Simulation summary

Within r2SCAN, BaPbF6 (barium hexafluoroplumbate) (space group R-3, #148) is found to have a magnetic moment of 0.00 μB/atom.
Within r2SCAN, PtNiCs4As4 (space group C2/m, #12) is found to have a magnetic moment of 0.00 μB/atom.
Sn2PtTe (space group P-3m1, #164) was studied in r2SCAN+rVV10, where its magnetic moment equals 0.00 μB/atom.
PbO (lead(II) oxide) (space group P4/ncc, #130) was studied in HSE06+D3, where its magnetic moment equals 0.00 μB/atom.
AgTiB (space group P-3m1, #164) was studied in r2SCAN, where its magnetic moment equals 0.00 μB/atom.
Within r2SCAN+rVV10, Th2TeSe3 (space group Pmn21, #31) is found to have a magnetic moment of 0.00 μB/atom.
Within r2SCAN, Ag2ZnCl4 (space group Fd-3m) is found to have a magnetic moment of 0.00 μB/atom.
Ti3Mo2Au3C4 (space group P-3m1) was studied in r2SCAN, where its magnetic moment equals 0.00 μB/atom.
W4V2O17 (space group P-1, #2) was studied in r2SCAN, where its magnetic moment equals 0.00 μB/atom.
Within r2SCAN+rVV10, BiHf7Si7O32B (space group Pm, #6) is found to have a magnetic moment of 0.00 μB/atom.
Within r2SCAN, SiP2O7 (silicon pyrophosphate) (space group P63/m, #176) is found to have a magnetic moment of 0.00 μB/atom.
Al5AgS8 (space group F-43m, #216) was studied in r2SCAN+rVV10, where its magnetic moment equals 0.00 μB/atom.